Formula	Symmetry	Functional	Powder d [pm/V]	Largest d with pump and harmonic polarised alike [pm/V]	Miller ratio [pm/V]
Sr10O(PO4)6	P3	r²SCAN	0.84	1.36	0.150
ordered Cd0.5Zn0.5Te0.25Se0.75	C2	r²SCAN	29.1	42.9	0.145
CoAl3O6	R3	r²SCAN	5.36	9.44	0.172
Ba2MgAsP	Cmc21	r²SCAN	11.4	20.2	0.037
afwillite (Ca3Si2O6(OH)2·2H2O)	-	r²SCAN	0.22	0.40	0.045
CuGaSeS	I212121	r²SCAN	27.4	37.5	0.069
gamma-gallium selenide	R3m	r²SCAN	21.1	30.6	0.105
CaInGaF6	P312	r²SCAN	0.16	0.23	0.055
Ba2TiOF6	Cc	r²SCAN	4.09	8.39	0.774
BaBi2F12	P1	r²SCAN	1.06	1.87	0.367
HfP2Se6	R3	r²SCAN	6.07	8.68	0.025
Ag2MgGeO4	I-4	r²SCAN	23.8	32.5	0.779
SrHfSi3O9	P-6c2	r²SCAN	0.20	0.30	0.036
Li8SiO6	P63cm	r²SCAN	0.39	0.77	0.092
AuScS2	R3m	r²SCAN	30.4	41.2	0.043
SrTiGe2O7	C2	r²SCAN	3.08	5.23	0.122